Relaxed structures from a DFT study of the W vacancy on Si-terminated C11b WSi2(101)

They can include metastable forms and reference structures, such as a clean host or a free molecule. Learned potentials proposed many of the starting structures, and made any amorphous part.

A slab (Si84W35), relaxed in r2SCAN with the first 48 atoms held:
119
Lattice="9.6342 -8.4386 0 9.6342 8.4386 0 0 0 24" pbc="T T F"
Si 8.029 -6.575 6.5
Si 11.24 -6.575 6.5
Si 3.211 -2.356 6.5
Si 6.423 -2.356 6.5
Si 9.634 -2.356 6.5
Si 12.846 -2.356 6.5
Si 16.057 -2.356 6.5
Si 4.817 1.863 6.5
Si 8.029 1.863 6.5
Si 11.24 1.864 6.5
Si 14.451 1.864 6.5
Si 9.634 6.083 6.5
Si 9.634 -8.411 7.481
Si 4.817 -4.191 7.481
Si 8.029 -4.191 7.481
Si 11.24 -4.192 7.481
Si 14.451 -4.192 7.481
Si 3.211 0.028 7.481
Si 6.423 0.028 7.481
Si 9.634 0.028 7.481
Si 12.846 0.028 7.481
Si 16.057 0.028 7.481
Si 8.028 4.247 7.481
Si 11.24 4.247 7.481
W 9.634 -5.994 8.475
W 4.817 -1.775 8.475
W 8.028 -1.775 8.475
W 11.24 -1.775 8.475
W 14.451 -1.775 8.475
W 3.211 2.444 8.475
W 6.423 2.444 8.475
W 9.634 2.444 8.475
W 12.846 2.444 8.475
W 16.057 2.444 8.475
W 8.028 6.664 8.475
W 11.24 6.664 8.475
Si 6.423 -3.578 9.47
Si 9.634 -3.578 9.47
Si 12.846 -3.578 9.47
Si 1.606 0.641 9.47
Si 4.817 0.641 9.47
Si 8.028 0.641 9.47
Si 11.24 0.641 9.47
Si 14.451 0.641 9.47
Si 17.663 0.641 9.47
Si 6.423 4.861 9.47
Si 9.634 4.861 9.47
Si 12.846 4.861 9.47
Si 8.019 -5.397 10.437
Si 3.212 -1.172 10.436
Si 6.422 -1.179 10.437
Si 9.624 -1.165 10.443
Si 16.052 -1.157 10.444
Si 4.81 3.041 10.45
Si 8.066 3.046 10.406
Si 14.453 3.039 10.438
Si 9.651 7.286 10.434
Si 11.232 -5.399 10.453
Si 12.849 -1.179 10.453
Si 11.229 3.047 10.456
W 9.645 -7.195 11.434
W 4.824 -2.998 11.425
W 8.021 -2.984 11.433
W 11.223 -2.97 11.441
W 6.421 1.233 11.416
W 12.837 1.225 11.428
W 16.053 1.225 11.436
W 8.056 5.49 11.401
W 11.254 5.466 11.406
W 14.458 -3.004 11.523
W 3.241 1.274 11.479
W 9.582 1.267 11.484
Si 6.533 3.654 12.213
Si 6.417 -4.796 12.438
Si 9.613 -4.802 12.426
Si 12.777 -4.759 12.442
Si 1.614 -0.572 12.432
Si 4.821 -0.591 12.423
Si 12.837 3.65 12.432
Si 11.197 -0.555 12.452
Si 14.442 -0.589 12.514
Si 17.695 -0.563 12.475
Si 7.984 -0.544 12.452
Si 9.598 3.708 12.504
Si 8.043 -6.605 13.446
Si 3.223 -2.383 13.43
Si 16.142 -2.38 13.365
Si 9.574 -2.337 13.44
Si 11.232 1.846 13.385
Si 14.446 1.836 13.429
Si 9.657 6.048 13.408
Si 6.411 -2.391 13.457
Si 12.778 -2.332 13.454
Si 4.814 1.784 13.519
Si 11.309 -6.592 13.566
Si 7.845 1.927 13.639
W 4.806 -4.181 14.342
W 8.023 -4.166 14.348
W 11.139 -4.087 14.336
W 3.223 -0.053 14.314
W 6.383 -0.021 14.337
W 11.242 4.278 14.333
W 9.668 -8.377 14.374
W 9.564 0.117 14.368
W 12.804 0.078 14.368
W 16.058 0.069 14.353
W 6.034 3.869 14.523
Si 13.369 -4.485 15.042
Si 9.616 -5.921 15.282
Si 4.802 -1.783 15.344
Si 7.986 -1.736 15.321
Si 11.122 -1.703 15.297
Si 12.861 2.517 15.28
Si 16.059 2.513 15.274
Si 11.287 6.646 15.285
Si 10.001 2.388 15.372
Si 15.943 -2.404 15.825
Si 17.764 -0.932 15.913
Si 14.314 -0.773 16.032

A slab (Si84W35), relaxed in r2SCAN with the first 48 atoms held:
119
Lattice="9.6342 -8.4386 0 9.6342 8.4386 0 0 0 24" pbc="T T F"
Si 8.029 -6.575 6.5
Si 11.24 -6.575 6.5
Si 3.211 -2.356 6.5
Si 6.423 -2.356 6.5
Si 9.634 -2.356 6.5
Si 12.846 -2.356 6.5
Si 16.057 -2.356 6.5
Si 4.817 1.863 6.5
Si 8.029 1.863 6.5
Si 11.24 1.864 6.5
Si 14.451 1.864 6.5
Si 9.634 6.083 6.5
Si 9.634 -8.411 7.481
Si 4.817 -4.191 7.481
Si 8.029 -4.191 7.481
Si 11.24 -4.192 7.481
Si 14.451 -4.192 7.481
Si 3.211 0.028 7.481
Si 6.423 0.028 7.481
Si 9.634 0.028 7.481
Si 12.846 0.028 7.481
Si 16.057 0.028 7.481
Si 8.028 4.247 7.481
Si 11.24 4.247 7.481
W 9.634 -5.994 8.475
W 4.817 -1.775 8.475
W 8.028 -1.775 8.475
W 11.24 -1.775 8.475
W 14.451 -1.775 8.475
W 3.211 2.444 8.475
W 6.423 2.444 8.475
W 9.634 2.444 8.475
W 12.846 2.444 8.475
W 16.057 2.444 8.475
W 8.028 6.664 8.475
W 11.24 6.664 8.475
Si 6.423 -3.578 9.47
Si 9.634 -3.578 9.47
Si 12.846 -3.578 9.47
Si 1.606 0.641 9.47
Si 4.817 0.641 9.47
Si 8.028 0.641 9.47
Si 11.24 0.641 9.47
Si 14.451 0.641 9.47
Si 17.663 0.641 9.47
Si 6.423 4.861 9.47
Si 9.634 4.861 9.47
Si 12.846 4.861 9.47
Si 8.028 -5.388 10.45
Si 11.24 -5.388 10.45
Si 6.424 -1.169 10.437
Si 9.634 -1.167 10.441
Si 12.845 -1.169 10.437
Si 4.806 3.045 10.442
Si 14.463 3.045 10.442
Si 8.028 3.052 10.443
Si 11.241 3.052 10.443
Si 3.185 -1.16 10.457
Si 16.084 -1.16 10.457
Si 9.634 7.281 10.455
W 9.634 -7.187 11.425
W 4.821 -2.987 11.429
W 8.028 -2.977 11.425
W 11.24 -2.977 11.425
W 14.447 -2.987 11.429
W 3.217 1.246 11.419
W 6.431 1.242 11.432
W 9.634 1.24 11.436
W 12.838 1.242 11.432
W 16.052 1.246 11.419
W 8.045 5.458 11.449
W 11.223 5.458 11.449
Si 4.807 -0.553 12.431
Si 8.027 -0.564 12.444
Si 11.242 -0.564 12.444
Si 14.462 -0.553 12.431
Si 6.423 3.644 12.442
Si 12.846 3.644 12.442
Si 6.447 -4.808 12.458
Si 9.634 -4.785 12.454
Si 12.822 -4.807 12.458
Si 9.634 3.659 12.467
Si 1.5 -0.533 12.577
Si 17.768 -0.533 12.577
Si 3.224 -2.357 13.325
Si 16.044 -2.357 13.325
Si 6.415 -2.383 13.434
Si 9.634 -2.369 13.437
Si 12.853 -2.383 13.434
Si 4.808 1.849 13.437
Si 14.46 1.849 13.437
Si 8.15 -6.686 13.546
Si 11.118 -6.685 13.546
Si 8.026 1.845 13.468
Si 11.242 1.844 13.468
Si 9.634 6.061 13.491
W 8.028 -4.132 14.34
W 11.24 -4.132 14.34
W 3.238 0.061 14.335
W 6.405 0.06 14.332
W 9.634 0.072 14.342
W 12.863 0.06 14.332
W 16.03 0.061 14.335
W 4.803 -4.149 14.36
W 14.465 -4.149 14.36
W 7.987 4.281 14.356
W 11.281 4.281 14.356
Si 4.913 -1.723 15.329
Si 8.03 -1.698 15.279
Si 11.238 -1.698 15.279
Si 14.356 -1.723 15.329
Si 3.209 2.514 15.25
Si 6.394 2.479 15.293
Si 9.634 2.526 15.29
Si 12.874 2.479 15.293
Si 16.06 2.514 15.25
Si 9.634 -5.748 15.366
Si 2.325 -1.998 15.489
Si 16.944 -1.998 15.489

A slab (Si84W35), relaxed in r2SCAN with the first 48 atoms held:
119
Lattice="9.6342 -8.4386 0 9.6342 8.4386 0 0 0 24" pbc="T T F"
Si 8.029 -6.575 6.5
Si 11.24 -6.575 6.5
Si 3.211 -2.356 6.5
Si 6.423 -2.356 6.5
Si 9.634 -2.356 6.5
Si 12.846 -2.356 6.5
Si 16.057 -2.356 6.5
Si 4.817 1.863 6.5
Si 8.029 1.863 6.5
Si 11.24 1.864 6.5
Si 14.451 1.864 6.5
Si 9.634 6.083 6.5
Si 9.634 -8.411 7.481
Si 4.817 -4.191 7.481
Si 8.029 -4.191 7.481
Si 11.24 -4.192 7.481
Si 14.451 -4.192 7.481
Si 3.211 0.028 7.481
Si 6.423 0.028 7.481
Si 9.634 0.028 7.481
Si 12.846 0.028 7.481
Si 16.057 0.028 7.481
Si 8.028 4.247 7.481
Si 11.24 4.247 7.481
W 9.634 -5.994 8.475
W 4.817 -1.775 8.475
W 8.028 -1.775 8.475
W 11.24 -1.775 8.475
W 14.451 -1.775 8.475
W 3.211 2.444 8.475
W 6.423 2.444 8.475
W 9.634 2.444 8.475
W 12.846 2.444 8.475
W 16.057 2.444 8.475
W 8.028 6.664 8.475
W 11.24 6.664 8.475
Si 6.423 -3.578 9.47
Si 9.634 -3.578 9.47
Si 12.846 -3.578 9.47
Si 1.606 0.641 9.47
Si 4.817 0.641 9.47
Si 8.028 0.641 9.47
Si 11.24 0.641 9.47
Si 14.451 0.641 9.47
Si 17.663 0.641 9.47
Si 6.423 4.861 9.47
Si 9.634 4.861 9.47
Si 12.846 4.861 9.47
Si 8.029 -5.385 10.443
Si 11.24 -5.375 10.444
Si 3.218 -1.164 10.448
Si 9.637 -1.172 10.438
Si 12.842 -1.173 10.438
Si 11.24 3.044 10.442
Si 4.817 3.054 10.443
Si 8.027 3.052 10.445
Si 14.453 3.052 10.445
Si 9.627 7.275 10.448
Si 6.407 -1.166 10.454
Si 16.073 -1.166 10.454
W 9.621 -7.184 11.422
W 8.027 -2.985 11.428
W 11.24 -2.982 11.428
W 14.452 -2.985 11.428
W 9.633 1.235 11.435
W 12.847 1.235 11.435
W 16.044 1.25 11.417
W 3.224 1.254 11.422
W 6.436 1.25 11.417
W 11.24 5.453 11.444
W 4.775 -2.957 11.482
W 8.071 5.482 11.482
Si 1.605 -0.536 12.327
Si 8.027 -0.561 12.435
Si 11.24 -0.57 12.445
Si 14.453 -0.561 12.435
Si 6.43 -4.81 12.451
Si 9.647 -4.805 12.486
Si 12.833 -4.805 12.486
Si 4.78 -0.498 12.515
Si 17.7 -0.498 12.515
Si 6.415 3.628 12.451
Si 9.646 3.636 12.454
Si 12.834 3.636 12.454
Si 6.424 -2.358 13.327
Si 16.055 -2.358 13.328
Si 11.24 -6.661 13.412
Si 9.638 -2.393 13.44
Si 12.841 -2.393 13.44
Si 8.067 -6.646 13.455
Si 3.197 -2.419 13.539
Si 4.779 1.792 13.455
Si 8.028 1.833 13.451
Si 11.24 1.829 13.473
Si 14.452 1.833 13.452
Si 9.649 6.02 13.539
W 9.626 0.041 14.345
W 12.854 0.041 14.345
W 6.444 0.052 14.342
W 16.036 0.052 14.342
W 11.24 4.202 14.333
W 4.837 -4.174 14.364
W 11.24 -4.17 14.374
W 7.992 -4.147 14.361
W 14.487 -4.148 14.36
W 8.009 4.265 14.364
Si 1.606 -0.958 14.675
Si 8.119 -1.737 15.326
Si 11.24 -1.715 15.293
Si 14.362 -1.737 15.326
Si 6.427 2.439 15.294
Si 16.053 2.439 15.294
Si 9.619 2.473 15.308
Si 12.86 2.473 15.308
Si 5.547 -2.035 15.498
Si 16.935 -2.034 15.498
Si 9.464 -5.53 15.663
Si 3.381 2.908 15.663
W 1.605 1.394 15.762

A slab (Si84W35), relaxed in r2SCAN with the first 48 atoms held:
119
Lattice="9.6342 -8.4386 0 9.6342 8.4386 0 0 0 24" pbc="T T F"
Si 8.029 -6.575 6.5
Si 11.24 -6.575 6.5
Si 3.211 -2.356 6.5
Si 6.423 -2.356 6.5
Si 9.634 -2.356 6.5
Si 12.846 -2.356 6.5
Si 16.057 -2.356 6.5
Si 4.817 1.863 6.5
Si 8.029 1.863 6.5
Si 11.24 1.864 6.5
Si 14.451 1.864 6.5
Si 9.634 6.083 6.5
Si 9.634 -8.411 7.481
Si 4.817 -4.191 7.481
Si 8.029 -4.191 7.481
Si 11.24 -4.192 7.481
Si 14.451 -4.192 7.481
Si 3.211 0.028 7.481
Si 6.423 0.028 7.481
Si 9.634 0.028 7.481
Si 12.846 0.028 7.481
Si 16.057 0.028 7.481
Si 8.028 4.247 7.481
Si 11.24 4.247 7.481
W 9.634 -5.994 8.475
W 4.817 -1.775 8.475
W 8.028 -1.775 8.475
W 11.24 -1.775 8.475
W 14.451 -1.775 8.475
W 3.211 2.444 8.475
W 6.423 2.444 8.475
W 9.634 2.444 8.475
W 12.846 2.444 8.475
W 16.057 2.444 8.475
W 8.028 6.664 8.475
W 11.24 6.664 8.475
Si 6.423 -3.578 9.47
Si 9.634 -3.578 9.47
Si 12.846 -3.578 9.47
Si 1.606 0.641 9.47
Si 4.817 0.641 9.47
Si 8.028 0.641 9.47
Si 11.24 0.641 9.47
Si 14.451 0.641 9.47
Si 17.663 0.641 9.47
Si 6.423 4.861 9.47
Si 9.634 4.861 9.47
Si 12.846 4.861 9.47
Si 6.422 -1.168 10.44
Si 9.636 -1.164 10.445
Si 12.842 -1.173 10.441
Si 16.061 -1.157 10.447
Si 11.242 3.046 10.439
Si 14.47 3.041 10.434
Si 8.016 3.055 10.433
Si 9.646 7.283 10.437
Si 8.032 -5.39 10.451
Si 11.247 -5.39 10.455
Si 3.195 -1.166 10.462
Si 4.803 3.037 10.456
W 9.639 -7.195 11.439
W 4.827 -2.986 11.416
W 8.042 -2.975 11.433
W 11.23 -2.969 11.43
W 14.443 -2.982 11.421
W 3.218 1.235 11.444
W 12.834 1.236 11.417
W 16.059 1.237 11.418
W 8.02 5.468 11.413
W 6.444 1.26 11.461
W 9.606 1.262 11.477
W 11.232 5.482 11.455
Si 9.646 -4.775 12.449
Si 4.792 -0.57 12.445
Si 14.448 -0.566 12.429
Si 12.891 3.643 12.393
Si 6.421 3.679 12.427
Si 9.663 3.666 12.375
Si 6.455 -4.808 12.455
Si 12.828 -4.813 12.465
Si 1.536 -0.556 12.541
Si 8.024 -0.563 12.453
Si 11.232 -0.554 12.465
Si 17.72 -0.528 12.483
Si 3.224 -2.369 13.446
Si 6.421 -2.382 13.439
Si 16.038 -2.349 13.358
Si 14.459 1.835 13.425
Si 9.485 5.953 13.396
Si 9.634 -2.357 13.45
Si 12.859 -2.369 13.453
Si 11.243 1.846 13.47
Si 4.841 1.855 13.514
Si 7.951 1.852 13.523
Si 8.188 -6.667 13.553
Si 11.101 -6.696 13.564
W 4.81 -4.168 14.329
W 8.047 -4.137 14.341
W 14.474 -4.116 14.316
W 6.403 -0.03 14.306
W 12.847 0.065 14.33
W 16.071 0.068 14.316
W 11.287 4.266 14.276
W 11.239 -4.123 14.351
W 3.218 0.038 14.374
W 9.61 0.111 14.392
Si 7.279 3.967 14.896
Si 16.075 2.5 15.24
Si 4.832 -1.785 15.291
Si 8.039 -1.725 15.312
Si 11.247 -1.691 15.281
Si 14.471 -1.731 15.297
Si 3.153 2.475 15.254
Si 12.908 2.484 15.27
Si 9.661 -5.748 15.4
Si 17.722 -1.284 15.418
Si 9.744 2.563 15.471
Si 11.322 6.797 15.487
W 9.428 5.161 15.724

A slab (Si84W35), relaxed in r2SCAN with the first 48 atoms held:
119
Lattice="9.6342 -8.4386 0 9.6342 8.4386 0 0 0 24" pbc="T T F"
Si 8.029 -6.575 6.5
Si 11.24 -6.575 6.5
Si 3.211 -2.356 6.5
Si 6.423 -2.356 6.5
Si 9.634 -2.356 6.5
Si 12.846 -2.356 6.5
Si 16.057 -2.356 6.5
Si 4.817 1.863 6.5
Si 8.029 1.863 6.5
Si 11.24 1.864 6.5
Si 14.451 1.864 6.5
Si 9.634 6.083 6.5
Si 9.634 -8.411 7.481
Si 4.817 -4.191 7.481
Si 8.029 -4.191 7.481
Si 11.24 -4.192 7.481
Si 14.451 -4.192 7.481
Si 3.211 0.028 7.481
Si 6.423 0.028 7.481
Si 9.634 0.028 7.481
Si 12.846 0.028 7.481
Si 16.057 0.028 7.481
Si 8.028 4.247 7.481
Si 11.24 4.247 7.481
W 9.634 -5.994 8.475
W 4.817 -1.775 8.475
W 8.028 -1.775 8.475
W 11.24 -1.775 8.475
W 14.451 -1.775 8.475
W 3.211 2.444 8.475
W 6.423 2.444 8.475
W 9.634 2.444 8.475
W 12.846 2.444 8.475
W 16.057 2.444 8.475
W 8.028 6.664 8.475
W 11.24 6.664 8.475
Si 6.423 -3.578 9.47
Si 9.634 -3.578 9.47
Si 12.846 -3.578 9.47
Si 1.606 0.641 9.47
Si 4.817 0.641 9.47
Si 8.028 0.641 9.47
Si 11.24 0.641 9.47
Si 14.451 0.641 9.47
Si 17.663 0.641 9.47
Si 6.423 4.861 9.47
Si 9.634 4.861 9.47
Si 12.846 4.861 9.47
Si 8.031 -5.393 10.441
Si 11.243 -5.395 10.445
Si 3.207 -1.17 10.445
Si 6.424 -1.169 10.44
Si 9.633 -1.171 10.436
Si 12.846 -1.175 10.44
Si 16.057 -1.157 10.436
Si 14.454 3.049 10.437
Si 9.639 7.277 10.445
Si 4.843 3.051 10.47
Si 8.035 3.067 10.453
Si 11.206 3.062 10.457
W 9.638 -7.198 11.429
W 4.822 -2.985 11.432
W 8.034 -2.989 11.434
W 11.231 -2.981 11.43
W 14.435 -2.969 11.434
W 3.232 1.245 11.444
W 9.604 1.238 11.437
W 12.84 1.24 11.426
W 16.055 1.235 11.435
W 6.438 1.25 11.447
W 8.034 5.478 11.43
W 11.249 5.473 11.418
Si 6.428 -4.792 12.442
Si 1.617 -0.566 12.444
Si 4.833 -0.56 12.441
Si 8.014 -0.569 12.433
Si 11.213 -0.57 12.427
Si 14.43 -0.556 12.449
Si 12.837 3.673 12.423
Si 9.642 -4.798 12.451
Si 12.862 -4.792 12.451
Si 17.683 -0.561 12.485
Si 6.518 3.666 12.567
Si 9.461 3.703 12.654
Si 16.059 -2.342 13.278
Si 11.193 1.912 13.268
Si 8.031 -6.611 13.444
Si 3.216 -2.372 13.435
Si 9.622 -2.391 13.449
Si 12.834 -2.369 13.427
Si 14.446 1.834 13.436
Si 9.658 6.052 13.434
Si 11.274 -6.597 13.464
Si 6.431 -2.38 13.46
Si 8.017 1.838 13.496
Si 4.907 1.875 13.544
W 4.812 -4.167 14.333
W 11.251 -4.154 14.331
W 6.434 -0.026 14.319
W 12.76 0.122 14.342
W 11.279 4.287 14.331
W 9.665 -8.362 14.352
W 8.023 -4.176 14.358
W 14.45 -4.063 14.359
W 9.651 0.035 14.358
W 16.048 0.025 14.369
W 3.239 0.07 14.361
Si 9.654 -5.927 15.274
Si 11.19 -1.774 15.315
Si 4.807 -1.744 15.281
Si 8.049 -1.745 15.322
Si 3.24 2.531 15.277
Si 13.007 2.51 15.343
Si 16.058 2.499 15.279
Si 11.29 6.691 15.276
Si 14.142 -1.573 15.361
Si 10.621 2.041 15.544
Si 16.208 -2.597 15.657
Si 17.764 -0.872 15.997

A slab (Si84W35), relaxed in r2SCAN with the first 48 atoms held:
119
Lattice="9.6342 -8.4386 0 9.6342 8.4386 0 0 0 24" pbc="T T F"
Si 8.029 -6.575 6.5
Si 11.24 -6.575 6.5
Si 3.211 -2.356 6.5
Si 6.423 -2.356 6.5
Si 9.634 -2.356 6.5
Si 12.846 -2.356 6.5
Si 16.057 -2.356 6.5
Si 4.817 1.863 6.5
Si 8.029 1.863 6.5
Si 11.24 1.864 6.5
Si 14.451 1.864 6.5
Si 9.634 6.083 6.5
Si 9.634 -8.411 7.481
Si 4.817 -4.191 7.481
Si 8.029 -4.191 7.481
Si 11.24 -4.192 7.481
Si 14.451 -4.192 7.481
Si 3.211 0.028 7.481
Si 6.423 0.028 7.481
Si 9.634 0.028 7.481
Si 12.846 0.028 7.481
Si 16.057 0.028 7.481
Si 8.028 4.247 7.481
Si 11.24 4.247 7.481
W 9.634 -5.994 8.475
W 4.817 -1.775 8.475
W 8.028 -1.775 8.475
W 11.24 -1.775 8.475
W 14.451 -1.775 8.475
W 3.211 2.444 8.475
W 6.423 2.444 8.475
W 9.634 2.444 8.475
W 12.846 2.444 8.475
W 16.057 2.444 8.475
W 8.028 6.664 8.475
W 11.24 6.664 8.475
Si 6.423 -3.578 9.47
Si 9.634 -3.578 9.47
Si 12.846 -3.578 9.47
Si 1.606 0.641 9.47
Si 4.817 0.641 9.47
Si 8.028 0.641 9.47
Si 11.24 0.641 9.47
Si 14.451 0.641 9.47
Si 17.663 0.641 9.47
Si 6.423 4.861 9.47
Si 9.634 4.861 9.47
Si 12.846 4.861 9.47
Si 11.235 -5.376 10.444
Si 3.248 -1.173 10.407
Si 9.636 -1.18 10.437
Si 12.836 -1.178 10.437
Si 8.03 3.048 10.436
Si 11.239 3.04 10.437
Si 4.834 3.067 10.434
Si 14.441 3.055 10.443
Si 9.627 7.26 10.45
Si 8.031 -5.398 10.453
Si 6.412 -1.172 10.455
Si 16.049 -1.179 10.453
W 8.02 -2.994 11.428
W 11.235 -2.994 11.436
W 14.462 -2.976 11.434
W 6.437 1.247 11.406
W 9.641 1.221 11.425
W 12.838 1.236 11.433
W 16.041 1.249 11.441
W 3.239 1.271 11.402
W 11.238 5.453 11.416
W 9.64 -7.223 11.523
W 4.765 -2.953 11.483
W 8.058 5.494 11.479
Si 1.715 -0.565 12.213
Si 8.02 -0.569 12.432
Si 11.234 -0.577 12.438
Si 14.429 -0.582 12.426
Si 17.595 -0.539 12.442
Si 6.431 3.648 12.432
Si 9.638 3.629 12.423
Si 6.379 -4.774 12.452
Si 9.625 -4.808 12.514
Si 12.878 -4.782 12.475
Si 4.781 -0.512 12.503
Si 12.802 3.676 12.451
Si 11.325 -6.597 13.365
Si 6.414 -2.373 13.386
Si 9.629 -2.383 13.429
Si 12.86 -2.385 13.446
Si 4.84 1.829 13.408
Si 8.04 1.837 13.43
Si 14.391 1.883 13.439
Si 7.96 -6.55 13.454
Si 11.228 1.828 13.457
Si 9.634 6.004 13.517
Si 16.125 -2.372 13.563
Si 3.025 -2.291 13.638
W 9.622 0.039 14.342
W 6.423 0.059 14.333
W 12.84 0.054 14.348
W 15.955 0.133 14.336
W 8.041 4.167 14.313
W 11.2 4.198 14.336
W 14.485 -4.157 14.374
W 4.745 -4.101 14.368
W 7.986 -4.141 14.368
W 11.241 -4.15 14.353
W 1.215 -0.348 14.523
Si 18.185 -0.264 15.044
Si 8.042 -1.701 15.279
Si 11.241 -1.706 15.274
Si 14.433 -1.701 15.282
Si 6.47 2.428 15.285
Si 9.619 2.437 15.345
Si 12.803 2.483 15.321
Si 15.938 2.517 15.298
Si 5.176 -1.827 15.369
Si 11.125 -6.622 15.826
Si 12.947 -5.15 15.912
Si 9.495 -4.993 16.032

A slab (Si84W35), relaxed in r2SCAN with the first 48 atoms held:
119
Lattice="9.6342 -8.4386 0 9.6342 8.4386 0 0 0 24" pbc="T T F"
Si 8.029 -6.575 6.5
Si 11.24 -6.575 6.5
Si 3.211 -2.356 6.5
Si 6.423 -2.356 6.5
Si 9.634 -2.356 6.5
Si 12.846 -2.356 6.5
Si 16.057 -2.356 6.5
Si 4.817 1.863 6.5
Si 8.029 1.863 6.5
Si 11.24 1.864 6.5
Si 14.451 1.864 6.5
Si 9.634 6.083 6.5
Si 9.634 -8.411 7.481
Si 4.817 -4.191 7.481
Si 8.029 -4.191 7.481
Si 11.24 -4.192 7.481
Si 14.451 -4.192 7.481
Si 3.211 0.028 7.481
Si 6.423 0.028 7.481
Si 9.634 0.028 7.481
Si 12.846 0.028 7.481
Si 16.057 0.028 7.481
Si 8.028 4.247 7.481
Si 11.24 4.247 7.481
W 9.634 -5.994 8.475
W 4.817 -1.775 8.475
W 8.028 -1.775 8.475
W 11.24 -1.775 8.475
W 14.451 -1.775 8.475
W 3.211 2.444 8.475
W 6.423 2.444 8.475
W 9.634 2.444 8.475
W 12.846 2.444 8.475
W 16.057 2.444 8.475
W 8.028 6.664 8.475
W 11.24 6.664 8.475
Si 6.423 -3.578 9.47
Si 9.634 -3.578 9.47
Si 12.846 -3.578 9.47
Si 1.606 0.641 9.47
Si 4.817 0.641 9.47
Si 8.028 0.641 9.47
Si 11.24 0.641 9.47
Si 14.451 0.641 9.47
Si 17.663 0.641 9.47
Si 6.423 4.861 9.47
Si 9.634 4.861 9.47
Si 12.846 4.861 9.47
Si 8.021 -5.38 10.434
Si 11.246 -5.38 10.444
Si 3.209 -1.172 10.447
Si 6.422 -1.169 10.436
Si 9.638 -1.174 10.438
Si 12.848 -1.173 10.443
Si 11.245 3.046 10.435
Si 14.45 3.046 10.438
Si 4.814 3.053 10.447
Si 8.028 3.052 10.44
Si 9.632 7.282 10.442
Si 16.064 -1.171 10.466
W 9.631 -7.182 11.418
W 4.807 -2.983 11.429
W 8.024 -2.978 11.417
W 11.245 -2.981 11.431
W 14.465 -2.98 11.446
W 3.211 1.244 11.431
W 6.427 1.243 11.425
W 9.635 1.226 11.427
W 12.843 1.237 11.426
W 16.053 1.245 11.436
W 11.222 5.469 11.444
W 8.063 5.491 11.48
Si 6.403 -4.779 12.436
Si 9.635 -4.767 12.436
Si 4.811 -0.572 12.427
Si 8.026 -0.569 12.434
Si 11.248 -0.575 12.441
Si 1.578 -0.54 12.428
Si 9.64 3.623 12.424
Si 12.838 3.648 12.435
Si 6.431 3.665 12.45
Si 12.838 -4.787 12.468
Si 14.458 -0.58 12.455
Si 17.658 -0.515 12.47
Si 8.082 -6.557 13.406
Si 11.197 -6.605 13.437
Si 6.393 -2.359 13.436
Si 9.637 -2.375 13.448
Si 4.828 1.869 13.446
Si 3.162 -2.37 13.503
Si 12.85 -2.39 13.47
Si 8.033 1.84 13.455
Si 11.238 1.831 13.452
Si 14.449 1.844 13.455
Si 9.675 6.003 13.481
Si 16.141 -2.349 13.575
W 4.783 -4.135 14.341
W 7.998 -4.114 14.305
W 3.249 0.102 14.3
W 6.419 0.07 14.32
W 9.635 0.053 14.334
W 12.842 0.053 14.337
W 8.052 4.19 14.309
W 11.23 4.187 14.311
W 11.208 -4.191 14.363
W 14.472 -4.145 14.357
W 16.062 0.142 14.367
Si 1.009 -0.728 14.891
Si 4.842 -1.701 15.27
Si 8.006 -1.694 15.278
Si 11.233 -1.715 15.297
Si 14.44 -1.702 15.281
Si 3.216 2.483 15.283
Si 6.419 2.493 15.29
Si 9.645 2.451 15.328
Si 12.835 2.484 15.289
Si 16.026 2.573 15.256
Si 18.298 0.485 15.438
Si 9.493 -5.698 15.484
